DFT results

We ran r2SCAN+rVV10 on triisobutylaluminium adsorbed on clean (110) surface of tungsten (1.48 nm² cell) and found that its change in surface dipole moment per simulation cell upon adsorption (positive when its positive end faces outward) is 0.89 e Å, its change in work function upon adsorption is -1.07 eV, its ΔZPE for adsorption is -0.11 eV and its ΔS<sub>ads</sub> (harmonic, 250 °C, 1 bar) is -253 J/(mol K).
We ran r2SCAN ΔSCF on r2SCAN+rVV10 geometries on an N atom (in C8H19HfN2; bonded to 2 C and Hf) of the adsorbed product of the step O-Hf(NEt2)3* → O-Hf(NEt2)(NEtCHMe)* + HNEt2 (earlier: Hf(NEt2)4 binds at O-H and loses NEt2 as HNEt2) on α-cristobalite SiO2(101) with 4.9 single silanols per nm² (coverage 0.61 per nm²) (remark: not checked against measurements; the product may have lower forms) and found that its core-level N 1s binding-energy shift (relative to N bonded to 2 C and Hf in gaseous Hf(NEt2)4) is -0.13 eV, its initial-state part of the N 1s shift (relative to N bonded to 2 C and Hf in gaseous Hf(NEt2)4) is 0.34 eV and its final-state (screening) part of the N 1s shift (relative to N bonded to 2 C and Hf in gaseous Hf(NEt2)4) is -0.47 eV.
We ran binary-encounter-Bethe (BEB) theory on Hartree-Fock orbitals with an ωB97M-V threshold on gaseous MoF3 (name: molybdenum trifluoride) (remark: not checked against measurements; Hartree-Fock's electronic state may differ from DFT's) and found that its total electron ionization (EI) cross-section maximum is 6.75 Å² and its electron kinetic energy at the ionisation cross-section peak (E<sub>peak</sub>) is 113 eV.
When the band of the Si-H stretch of SiH bonded to three Si (4 modes per cell) at the reacting site after the step Si-H* + MoO2Cl2 → Si-MoO2Cl* + HCl on Si(110):H with one H on every atop site (1.3 nm² cell) is calculated with rev-vdW-DF2 (remark: the product may have lower forms), the intensity-weighted average harmonic wavenumber is 2094 cm-1.
When Al(110) slab, initially bare, with Br surface coverage of 6.7 atoms per square nanometre (0.90 nm² cell) is calculated with r2SCAN+rVV10, the mean QTAIM (Bader) atomic charge of added Br bonded to 2 Al is -0.81 e and the mean length of the Br-Al bonds formed by added Br with Al coordination number 2 is 2.521 Å.
We ran optB88-vdW//rev-vdW-DF2 on an adlayer of atomic N on Mo/N-terminated β-Mo2N(001) (1.08 nm² cell) (remark: not checked against measurements; lies above a mixture of thinner and denser layers in rev-vdW-DF2) and found that its E<sub>f</sub> per adsorbate at 3.7 nm⁻² (average, referenced to N<sub>2</sub>(g)) is -1.18 eV.
We ran transition-state theory on rev-vdW-DF2//r2SCAN+rVV10 on the reaction O-H* + HfCp(NMe2)3 → O-Hf(C5H5)(NMe2)2* + HNMe2 (HfCp(NMe2)3 = (cyclopentadienyl)tris(dimethylamido)hafnium) at a full inhibitor layer of hexanethiol (bound by HexSH + OH* → C6H13S* + H2O; 4.2 per nm²) on a-HfO<sub>2</sub> (6.7 OH/nm²) (1.19 nm² cell, gas at 10 Pa) (remark: not checked against measurements; from a constrained structure, not a true saddle; one patch of a glass that a learned potential made; with estimated vibrations) and found that its base-10 logarithm of the unimolecular rate constant from the adsorbed state in s⁻¹ at 250 °C is -45.4.
When the gas-phase dissociation CF3⁻ → CF2 + F⁻ is calculated with ωB97M-V//ωB97X-D3(BJ) (remark: not checked against measurements), the energy change on dissociation at 0 K is 2.03 eV.
When [ZrF<sub>7</sub>]³⁻ dissolved in water (capped octahedral, singlet) is calculated with B3LYP-D4/C-PCM with no outer waters, the minimum zirconium-to-fluorine bond distance is 2.084 Å and the length of the longest zirconium–fluorine bond is 2.108 Å.
We ran HSE06-D3(BJ)//r2SCAN+rVV10 on the reaction O-H* + Ru(dmbd)(CO)3 → O-Ru(CO)3(dmbd·H)* (Ru(dmbd)(CO)3 = tricarbonyl(2,3-dimethylbutadiene)ruthenium) on wurtzite CoO(0001) with 5.7 bridging OH per nm² (a model of cobalt's native oxide) (1.40 nm² cell) (remark: not checked against measurements) and found that its ΔE<sub>r</sub> for forming the adsorbed products from the non-interacting reactants, with the surface annealed is -0.58 eV.
We ran r2SCAN meta-GGA on diffusion of the Co vacancy along the coincidence interface of Si-terminated CoSi2(111) with Ru(0001) (matched at 7:13 surface cells, rotated by 5.2°, Ru strained by 2% and 2%) (remark: this method missed its lab check; an idealized interface) and found that its defect segregation energy with respect to bulk CoSi<sub>2</sub> (negative = bound) is -0.46 eV.
When a C atom (in C6H18N3Si; bonded to 3 H and N; one of 6 alike) of reacted SiH(NMe2)3 (split into C6H18N3Si (on O) and H (on Ga)) on a-InGaZnO<sub>4</sub> (6.9 OH/nm²) (coverage 0.86 per nm²) is calculated with r2SCAN ΔSCF on r2SCAN+rVV10 geometries (remark: not checked against measurements; one small patch, and a learned potential made the glass; the surface is metastable, as it has a lower form; other products may be lower), the C 1s core-level shift (CLS) referenced to C with 3 H and one N as bonded neighbors in the free tris(dimethylamino)silane (3DMAS) molecule is -0.37 eV, the initial-state shift ΔE<sub>init</sub>(C 1s) relative to C bonded to 3 H and N in a free SiH(NMe2)3 molecule is 0.49 eV and the final-state (screening) part of the C 1s shift (relative to C bonded to 3 H and N in gaseous SiH(NMe2)3) is -0.86 eV.
We ran r2SCAN+rVV10 on r2SCAN geometries on one impact of a neutral 15 eV Ar atom on pristine ruthenium (0001) surface (incident along the normal, aimed at a point 0.1 Å from the middle of the widest gap between the top atoms, on a line that passes 1.46 Å from Ru at the top and 1.58 Å from Ru at the top, slab at 0 K, at the moment of the greatest force on the projectile) (remark: not checked against measurements; one trajectory, not a mean) and found that its P.E. w.r.t. the resting slab and a non-interacting projectile is 10.51 eV.
We ran r2SCAN+rVV10 on Ag4 cluster on Ta(110) (unreacted with the surface) (remark: this method missed its lab check) and found that its energy of the heaped or upright form less the flat-lying form is 1.36 eV.
We ran scalar-relativistic LDA on a single gas-phase pair of neutral Na and Hg atoms (lowest electronic state found, relative to the separate atoms) (remark: not checked against measurements) and found that its potential energy of interaction with the atoms 1.2 Å apart is 48.20 eV, its potential energy of interaction with the atoms 1.3 Å apart is 31.96 eV, its potential energy of interaction with the atoms 1.4 Å apart is 21.39 eV, its potential energy of interaction with the atoms 1.5 Å apart is 14.50 eV, its potential energy of interaction with the atoms 1.6 Å apart is 9.915 eV and its potential energy of interaction with the atoms 1.8 Å apart is 4.681 eV.
When the gas-phase ion-pair formation e⁻ + Sb2 → Sb⁺ + Sb⁻ + e⁻ (parent molecule: diantimony) is calculated with r2SCAN-D4//ωB97X-D3(BJ) (remark: not checked against measurements; an atom's spin-orbit lowering may be too small), the 0 K thermochemical limit for the reaction is 10.52 eV.
When the gas-phase reaction SiH3(iPr-amd) → SiH3 + iPr-amd (iPr-amd: N,N'-diisopropylacetamidinato) is calculated with ωB97M(2)//PBE0-D3(BJ) (remark: not checked against measurements), the bond dissociation enthalpy, ΔH_298 is 386.5 kJ mol⁻¹.
We ran r2SCAN meta-GGA on an Ir<sub>Si</sub> center in zincblende Si<sub>0.5</sub>Ge<sub>0.5</sub> (an ordered alloy, in its lowest form at each charge) (remark: not checked against measurements) and found that its relaxation volume for q = +1, E<sub>F</sub> at the VBM is 0.1 Å³, its Ω<sub>rel</sub> for q = +1 with E<sub>F</sub> at the conduction-band minimum is -2.8 Å³, its strain derivative of the defect formation energy, dE_f/dε, for biaxial tension in the (001) plane, q = +1, E<sub>F</sub> at the VBM is 0 meV/% and its slope of defect formation energy vs. tensile strain, uniaxial stress along [110], charge +1, Fermi level at the valence band edge is 0 meV/%.
When F_Se point defect in suspended monolayer 1T-SnSe<sub>2</sub> is calculated with r2SCAN+rVV10, the most stable charge state for E<sub>F</sub> at midgap is 1 e.
When the reaction [C6H5S]* + Mo(CO)6 → [C6H5S]Mo(CO)5* + CO at a full inhibitor layer of benzenethiol (bound by PhSH + NH2* → C6H5S* + NH3; 3.4 per nm²), less one molecule per cell, on a-Si<sub>3</sub>N<sub>4</sub> slab terminated by NH<sub>2</sub> (4.3 nm⁻²) and NH (4.3 nm⁻²) (1.16 nm² cell, gas at 10 Pa) is calculated with transition-state theory on ωB97M-V//r2SCAN+rVV10 (remark: not checked against measurements; from a constrained structure, not a true saddle; its edge-sharing tetrahedra may be unusually reactive; one patch of a glass that a learned potential made; the slab has a lower form; with estimated vibrations), the base-10 logarithm of the unimolecular rate constant from the adsorbed state in s⁻¹ at 250 °C is -9.8.
We ran r2SCAN+rVV10 on the SF<sub>4</sub>/α-Al<sub>2</sub>O<sub>3</sub>(0001) adsorption system, bare surface (coverage 0.73 per nm², intact) (remark: partly dissociated, with a bond stretched by over 18%; at best metastable, as a reacted form is lower in r2SCAN+rVV10) and found that its length of the shortest adsorbate-to-surface S-O bond is 2.04 Å, its length of the shortest adsorbate-to-surface F-Al bond is 1.78 Å and its largest S-F bond length change upon adsorption is 0.408 Å.
We ran r2SCAN on r2SCAN+rVV10 geometries on bare rutile SnO2(110) and found that its out-of-plane ε<sub>∞</sub> in the middle of a thin slab is 4.1.
We ran harmonic transition-state theory on r2SCAN+rVV10//rev-vdW-DF2 on the reaction Ti(C2H5)CpCl2* + H* → TiCpCl2* + C2H6* on Al-terminated Al3Ti(110) (remark: the same calculation in rev-vdW-DF2 missed its lab check on barriers; a bond is so stretched that an adsorbate may be little more than its pieces; the barrier may be far too high, as the path may not begin at the reactant's lowest pose; the path may not begin at the reactant's pose) and found that its base-10 logarithm of the per-site forward rate constant in s⁻¹ at 200 °C and unit coverages is 2.1, its base-10 logarithm of the per-site forward rate constant in s⁻¹ at 300 °C and unit coverages is 4.0 and its base-10 logarithm of the per-site forward rate constant in s⁻¹ at 400 °C and unit coverages is 5.4.
We ran PBE0-D3(BJ)//ωB97X-D3(BJ) on gaseous SF2 (name: sulfur difluoride) (remark: this method's mean absolute error is over its lab check's limit) and found that its EA (adiabatic) is 1.58 eV.
When an O atom (bonded to 2 In and 1 Zn; to 3 In and 1 Zn without the defect; 2.61 Å from the defect) at an O vacancy holding two H (charge 0; as two H on metals; the missing O was bonded to 2 In and 1 Ga; nearest metals Ga at 1.8 Å, In at 2.1 Å, In at 2.4 Å, Ga at 3.4 Å and Zn at 3.5 Å) in amorphous In-Ga-Zn oxide (In:Ga:Zn = 3:1:2) is calculated with r2SCAN meta-GGA (remark: such values missed their lab check; a learned potential made the glass), the ¹⁷O quadrupolar coupling constant C_Q is 4.84 MHz and the electric-field-gradient (EFG) asymmetry η is 0.21.
When *CHCHCHCHCHO + *O → *CCHCHCHCHO + *OH on Ni(111) is calculated with harmonic transition-state theory on rev-vdW-DF2 (remark: this method missed its lab check on barriers), the base-10 logarithm of the per-site forward rate constant in s⁻¹ at 200 °C and unit coverages is 0.3, the base-10 logarithm of the per-site forward rate constant in s⁻¹ at 300 °C and unit coverages is 2.5, the base-10 logarithm of the per-site forward rate constant in s⁻¹ at 400 °C and unit coverages is 4.1 and the 300 °C reverse rate constant per site at unit coverages, log10(k/s⁻¹) is 4.1.
When a Ni<sub>In</sub> center in cubic In<sub>2</sub>O<sub>3</sub> (on the In site with 6 O neighbours at a mean 2.18 Å, net spin 1 μB at charge 0 and 2 μB at charge -1) is calculated with HISS + one-dimensional multiphonon theory with HSE06 coupling (remark: the host also self-traps holes; from an extrapolated curve; near or past the s-wave limit, so it only shows fast capture; such values missed their lab check badly, and real capture can be far faster), the direct non-radiative multiphonon capture cross-section for holes at room temperature, defect initially in charge state -1 is 2.5e-14 cm².
We ran r2SCAN + spin-orbit coupling on hcp Ti (remark: not checked against measurements; the lattice has imaginary phonons at 295 K in one or more functionals) and found that its product of bulk resistivity and electron mean free path for current along a, with constant mean free path is 12.9 ×10⁻¹⁶ Ω m², its (ρ₀λ)_c, constant mean free path is 10.4 ×10⁻¹⁶ Ω m² and its direction-averaged ρ₀λ product (constant mean free path approximation) is 11.9 ×10⁻¹⁶ Ω m².
We ran transition-state theory with Eckart tunneling on r2SCAN-D4//ωB97X-D3(BJ) on the gas-phase reaction SiCl3(CH2CH2CH3) + HOSiH2OSiH2OH → SiCl2(CH2CH2CH3)(OSiH2OSiH2OH) + HCl (second reactant: a molecular model of a pair of neighbouring silanols; surface modeled: silica) (remark: not checked against measurements; a proton relay through the neighboring OH wasn't searched, and can be far lower; part of the path wasn't followed, so the barrier may be higher) and found that its log₁₀ of the rate coefficient in cm³ molecule⁻¹ s⁻¹ at 100 °C in the high-pressure limit is -24.2, its log₁₀ of the rate coefficient in cm³ molecule⁻¹ s⁻¹ at 200 °C in the high-pressure limit is -22.6, its log₁₀ of the rate coefficient in cm³ molecule⁻¹ s⁻¹ at 300 °C in the high-pressure limit is -21.6 and its log₁₀ of the rate coefficient in cm³ molecule⁻¹ s⁻¹ at 400 °C in the high-pressure limit is -20.8.
We ran r2SCAN-D4//ωB97X-D3(BJ) on the gas-phase conversion of Rh(acac) to RhH<sub>2</sub>(acac) by oxidative addition of H<sub>2</sub> (acac: acetylacetonate) (remark: the same calculation in ωB97M-V missed its lab check on activation energies; a ground state's spin is unsure; a lower saddle may exist) and found that its ΔH<sub>TS</sub> (298 K, singlet, step 2 of 2, vs. separated reactants) is -95.8 kJ mol⁻¹.
We ran HSE06 ΔSCF on a Si atom (bonded to 1 H at 1.50 Å, 1 N at 1.75 Å and 2 Si at 2.33 to 2.35 Å; bonded to the added H; 1.3 Å into the Si from the interface) at a regular Si-Si bond with added H (charge -1; 1.2 Å into the Si from the interface) in a stack of nitrided SiO<sub>2</sub> film on the Si(001) substrate (remark: atoms' shifts narrowly missed their lab check; one small model of the interface; atoms move off their sites; the frozen core made Si's shifts 12% too large in test molecules) and found that its defect-induced shift in the Si 2p binding energy of the same atom is -0.47 eV.
We ran harmonic transition-state theory on RPBE//rev-vdW-DF2 on the formation of Al(N(CH<sub>3</sub>)<sub>2</sub>)* and H* from AlH(N(CH<sub>3</sub>)<sub>2</sub>)* on the CoAl(110) surface terminated by Al and Co atoms and found that its 300 °C reverse rate constant per site at unit coverages, log10(k/s⁻¹) is 11.8.